{"formula": "monoclinic AlO4W", "sg": "C2/m, No. 12", "case": "substitutional Mg impurity at the W site, doped with 25% magnesium", "xc": "LMBJ", "total spin magnetic moment of the cell [μ_B]": 0.000, "largest on-site spin moment [μ_B]": 0.000}
{"formula": "orthorhombic I3Mo", "sg": "Pmmn, No. 59", "case": "neutral Mo antisite on the I site (site 2 of 4), periodic cell with 32 atoms", "xc": "r2SCAN+rVV10", "total spin magnetic moment of the cell [μ_B]": 1, "largest on-site spin moment [μ_B]": 2.219}
{"formula": "monoclinic GaInN2", "sg": "Cc, No. 9", "case": "neutral Ga vacancy (site 2 of 2), periodic cell with 32 atoms", "xc": "WC", "total spin magnetic moment of the cell [μ_B]": 2.992, "largest on-site spin moment [μ_B]": 0.707}
{"formula": "tetragonal In2MgSe4", "sg": "P-42m, No. 111", "case": "neutral In vacancy, periodic cell with 28 atoms", "xc": "DFT-LDA", "total spin magnetic moment of the cell [μ_B]": 1, "largest on-site spin moment [μ_B]": 0.187}